GGA-PBEsol gives SrAg5In (space group I-4m2) a cell volume per atom of 20.2 A^3/atom.
AM05 gives Al4 Cu1 Ir1 Ni2 (space group Pmm2) an E_form of -0.63 eV atom⁻¹.
r²SCAN gives Hf4PtPd (space group P4/mmm) (+2.4% uniaxial strain along [001], other dimensions held) a calculated band gap E_g of 0.00 eV.
WC gives Ca2PdAu (space group Fm-3m) (+1% biaxial strain in the (110) plane, other dimensions held) a D(E) averaged from about 0.2 eV below to about 0.2 eV above E_F of 0.460 states/eV per atom and a ⟨v_F⟩ of 6.903 10⁵ m/s.
PET-OMAD-S+D3(BJ) (machine-learned potential) gives Cd2 Mg1 S6 Zn3 (space group Pmm2) (remark: without LO-TO splitting) a highest Γ-point phonon frequency of 412 cm-1.
PET-MAD-S 1.6+D3(BJ) (machine-learned potential) gives K1 O2 Rh1 (space group R-3m) a cell volume per atom of 12.4 A^3/atom.
SevenNet-l3i5+D3(BJ) (machine-learned potential) gives SO3 (space group P21/c) (+1.5% biaxial strain in the (001) plane) a frequency of the lowest Γ-point optical mode (negative values denote imaginary frequencies) of 33.72 cm-1.
r²SCAN predicts that Ag3 Al1 Ga2 Li3 Sc3 (space group Imm2) has a frequency of the highest optical mode at Γ in the computed cell of 396.6 cm-1 and an enthalpy of mixing ΔH_mix from the F-43m end members LiScAgAl and LiScAgGa of 0.023 meV/atom.